Computed values

Q: What does TASK give for V_O near the a-Al2O3/a-SiO2 interface (in the amorphous Al2O3, 0.5 Å away from interface 2) (remark: one site in one model; shallow levels aren't counted; includes a wider rearrangement of the stack; a lower structure may be missing)?
A: The stable charge state q at EF = EV (amorphous Al2O3) is 2 e and the stable charge state with the Fermi level at the conduction band minimum of a-Al2O3 is 0.00 e.